{"compound": "La4Rh12B3As", "space_group": "Im-3m", "method": "DFT-r2SCAN", "imaginary part of the interband dielectric function at 0.5 eV": 8.3, "imaginary part of the interband dielectric function at 0.75 eV": 11, "imaginary part of the interband dielectric function at 1 eV": 15, "imaginary part of the interband dielectric function at 1.25 eV": 22, "imaginary part of the interband dielectric function at 1.5 eV": 29, "imaginary part of the interband dielectric function at 2 eV": 24}
{"compound": "Li2InAlF6", "space_group": "Imm2", "method": "DFT-r2SCAN", "In 5s orbital occupancy per atom": 1.8, "In 5s-band center vs. VBM (occupied states) [eV]": -1.09, "In 5p orbital occupancy per atom": 0.4, "In 5p-band center vs. VBM (occupied states) [eV]": -4.20, "Al 3p orbital occupancy per atom": 0.5, "Al 3p-band center vs. VBM (occupied states) [eV]": -5.24}
{"compound": "Rb₂CaZnAs₂", "space_group": "Ibam", "method": "r2SCAN+rVV10", "As 4p orbital occupancy per atom": 4.8, "As 4p-band center vs. VBM (occupied states) [eV]": -1.23}
{"compound": "NiAs-type CrTe", "space_group": "P6₃/mmc", "method": "DFT-r2SCAN", "DOS at the Fermi level [per eV per atom]": 0.38}
{"compound": "TaNbNi₂B₂", "space_group": "Amm2", "method": "DFT-r2SCAN", "ΔEf [eV atom⁻¹]": -0.62}
{"compound": "VIr₃", "space_group": "P6₃/mmc", "method": "DFT-r2SCAN", "elastic stiffness constant C11 [GPa]": 651, "elastic stiffness constant C12 [GPa]": 201, "elastic stiffness constant C13 [GPa]": 188, "elastic stiffness constant C33 [GPa]": 695, "elastic stiffness constant C44 [GPa]": 167}
{"compound": "TaFeCo2", "space_group": "P4/mmm", "method": "DFT-r2SCAN", "G [GPa]": 91.8, "elastic modulus [GPa]": 244, "ν": 0.33, "density ρ [g/cm³]": 12.1, "B [GPa]": 235, "universal anisotropy index A^U": 1.0}
{"compound": "RbPO₃", "space_group": "P2₁/c", "method": "r2SCAN with spin–orbit coupling", "valence-band spin-splitting energy [meV]": 0.00, "spin-splitting coefficient αVB [eV Å]": 0.00, "conduction-band spin splitting [meV]": 0.00, "conduction band spin splitting parameter αc [eV Å]": 0.00}
{"compound": "BaSrAuGe₃", "space_group": "Fmmm", "method": "DFT-r2SCAN", "main component Vzz of the EFG tensor at Ba [×10²¹ V/m²]": 1.59, "(Vxx − Vyy)/Vzz at the Ba site": 0.42, "Ba NQCC (absolute value) [MHz]": 9.08, "highest nuclear quadrupole resonance frequency of barium [MHz]": 4.67, "main component Vzz of the EFG tensor at Sr [×10²¹ V/m²]": -0.95, "(Vxx − Vyy)/Vzz at the Sr site": 0.29}
{"compound": "La₄SiBi₂", "space_group": "I4̄2d", "method": "r2SCAN+rVV10", "average atomic basin volume of lanthanum from Bader analysis [Å^3]": 25.9, "average atomic basin volume of silicon from Bader analysis [Å^3]": 36.3, "average atomic basin volume of bismuth from Bader analysis [Å^3]": 43.1}
{"compound": "CsSbSe₂", "space_group": "P2₁/c", "method": "r2SCAN+rVV10", "me* [m₀]": 0.45}
{"compound": "Na₃BiSiO₄(CO₃)", "space_group": "P2₁/m", "method": "DFT-r2SCAN", "hole eff. mass (b direction) [m₀]": 0.35, "effective mass of holes at 5° to the a-axis [m₀]": 6.0, "hole effective mass at 5 degrees from the direction perpendicular to the ab plane [m₀]": 13}
{"compound": "Co₂RuInN", "space_group": "P4/mmm", "method": "DFT-r2SCAN", "DOS at the Fermi level [per eV per atom]": 0.37}
{"compound": "Ta₃AlC₂", "space_group": "P6₃/mmc", "method": "DFT-r2SCAN", "imaginary part of the interband dielectric function at 3 eV": 17, "imaginary part of the interband dielectric function at 5 eV": 10}
{"compound": "Cs₃PbGe₂Br₉", "space_group": "P3̄m1", "method": "r2SCAN+rVV10", "energy spacing of the two uppermost valence bands [eV]": 2.10}
{"compound": "Ba5PdAu2O", "space_group": "Cmc21", "method": "DFT-r2SCAN", "DOS at the Fermi level [per eV per atom]": 0.43}
{"compound": "Fe2Rh3Pd", "space_group": "P4/mmm", "method": "DFT-r2SCAN", "real relative permittivity (n² − k²) at 633 nm": -5.2, "ε2 at 633 nm": 30}
{"compound": "AgH2F3", "space_group": "C2/c", "method": "DFT-r2SCAN", "energy spacing of the two uppermost valence bands [eV]": 0.00}
{"compound": "RbSrTiF6", "space_group": "Imma", "method": "r2SCAN+U", "saturation magnetization [T]": 0.076}
{"compound": "AgIn₃Bi", "space_group": "P2₁/m", "method": "r2SCAN+rVV10", "reflectance at 450 nm [%]": 80, "reflectance at 550 nm [%]": 79, "reflectance at 633 nm [%]": 78, "reflectance at 650 nm [%]": 78}
{"compound": "Ba₂SrWO₆", "space_group": "I4/m", "method": "DFT-HSE06", "calculated band gap [eV]": 4.40}
{"compound": "LaZnAsN", "space_group": "P63mc", "method": "DFT-r2SCAN", "average atomic basin volume of lanthanum from Bader analysis [Å^3]": 21.1, "average atomic basin volume of zinc from Bader analysis [Å^3]": 14.7, "average atomic basin volume of arsenic from Bader analysis [Å^3]": 29.3, "average atomic basin volume of nitrogen from Bader analysis [Å^3]": 16.6}
{"compound": "CuSc₅Te₈", "space_group": "F4̄3m", "method": "r2SCAN+rVV10", "energy spacing of the two uppermost valence bands [eV]": 0.00}
{"compound": "Na₃PaNb₂N₆", "space_group": "C2/m", "method": "DFT-r2SCAN", "me* [m₀]": 0.80}
{"compound": "ZrTiSn", "space_group": "I4/mmm", "method": "DFT-r2SCAN", "calculated band gap with SOC [eV]": 0.00}
{"compound": "NaAg2TeCl8", "space_group": "P2/m", "method": "r2SCAN+rVV10", "Fermi-level DOS including spin-orbit effects [per eV per atom]": 0.22}
{"compound": "CaY₂Pt₂", "space_group": "P4/mbm", "method": "DFT-r2SCAN", "optical absorption per unit volume of a small spherical particle in water between 400 and 700 nm [μm²/μm³]": 23, "optical absorption per unit volume of a small spherical particle in water between 700 and 1350 nm [μm²/μm³]": 6.4}
{"compound": "LiCaGe", "space_group": "Pnma", "method": "DFT-r2SCAN", "ΔEf [eV atom⁻¹]": -0.53}
{"compound": "Na2Tl2PdO6", "space_group": "C2/m", "method": "DFT-r2SCAN", "hole eff. mass (b direction) [m₀]": 1.9, "effective mass of holes at 6° to the bc-plane normal [m₀]": 2.1, "hole effective mass mh* at 6° from [001] [m₀]": 5.7}
{"compound": "La2Pt3Ga4Al", "space_group": "P-4m2", "method": "DFT-r2SCAN", "imaginary part of the interband dielectric function at 0.5 eV": 60, "imaginary part of the interband dielectric function at 0.75 eV": 40, "imaginary part of the interband dielectric function at 1 eV": 29, "imaginary part of the interband dielectric function at 1.25 eV": 22, "imaginary part of the interband dielectric function at 1.5 eV": 24, "imaginary part of the interband dielectric function at 2 eV": 14}
{"compound": "AgCrTeO₆", "space_group": "Cc", "method": "r2SCAN shifted to the HSE06 gap", "refractive index in the long-wavelength limit": 2.80, "high-frequency dielectric constant": 7.83, "index of refraction n for 589 nm light": 4.08, "birefringence Δn at long wavelengths": 0.679, "refractive-index anisotropy at 589 nm": 1.943, "direct absorption edge (α = 1 μm⁻¹) [eV]": 1.87}
{"compound": "Sr₂Ca₃Ge₄", "space_group": "P2₁/c", "method": "DFT-r2SCAN", "ΔEf [eV atom⁻¹]": -0.72}